Computed values

An isolated [100] nanowire with a diameter of 0.42 nm, made of AlNb₃ in Pm3̄n (4 atoms per unit cell, composition AlNb₃, T = 300 K, transport along the wire axis) was studied in RPBE on rescaled r2SCAN geometries (remark: not checked against measurements; gapped, so only thermal carriers conduct and the value is very unsure), where its ballistic Landauer conductance equals 0.0017 G₀, its ballistic Landauer conductance per cross-sectional area G/A equals 0.0009 ×10¹⁵ S/m², its bulk-normalized ballistic conductance per area equals 0.0010 and its σ/σ_bulk (same constant τ) equals 0.0006.
An isolated [100] nanowire with a diameter of 1.57 nm, made of Si₂Ti in Fddd (a < b < c setting, 66 atoms per wire unit cell, composition Ti₂₂Si₄₄, T = 300 K, transport along the wire axis) was studied in PBEsol on rescaled r2SCAN geometries (remark: not checked against measurements; partly reconstructed from the ideal cut), where its ballistic conductance at E − E_F = -0.2 eV equals 11.9 G₀, its ballistic conductance at E − E_F = -0.1 eV equals 11.2 G₀, its ballistic conductance at E − E_F = +0.1 eV equals 9.41 G₀ and its ballistic conductance at E − E_F = +0.2 eV equals 7.48 G₀.